Simulation summary

Formula & Case & Theory & Remark & O 1s binding energy shift without final-state effects, relative to the O average in the defect-free film [eV] & Initial-state O 1s core-level binding energy shift relative to the same atom in the defect-free structure [eV] \\
\hline
amorphous InGaZnO4 with a low mass density of 4.75 g cm⁻³ & O atom (bonded to 2 In and 1 Ga; 3.47 Å from the defect) at an O vacancy (charge +2; the missing O was bonded to 2 In and 1 Ga; nearest metals Ga at 1.7 Å, In at 2.5 Å, In at 2.7 Å, Zn at 3.1 Å and In at 3.4 Å) & r2SCAN & not checked against measurements; a learned potential made the glass; without the cell's charged background, about 0.2 eV higher per unit of positive charge; with the core hole its sign may differ & 0.04 & 0.21 \\